Calculated properties

## Fe3 Te4 in R-3, sulfur atom occupying a tellurium lattice site (STe) (3-fold site), substituted fraction x = 1/16
GAM results
density of states within about 0.4 eV of the Fermi energy: 0.832 states/eV per atom
spin polarization P close to the Fermi level: -22.22 %
total magnetization of the cell: 29.44 μ_B
highest spin moment of any atom: 2.641 μ_B

## In2 Pd2 Rh1 Sn1 Y3 in Cm, neutral tin on the indium site (SnIn), supercell of 27 atoms
MGGAC results
density of states within about 0.4 eV of the Fermi energy: 0.581 states/eV per atom

## Hf3 Te2 in I4/mmm, tin atom occupying a hafnium lattice site (SnHf) (10-fold site), substituted fraction x = 1/15
HSEsol results
density of states within about 0.4 eV of the Fermi energy: 0.374 states/eV per atom

## Sc2HfRu3 in P4/mmm, neutral Sc vacancy, 24-atom cell
DFT-r2SCAN results
density of states within about 0.4 eV of the Fermi energy: 0.818 states/eV per atom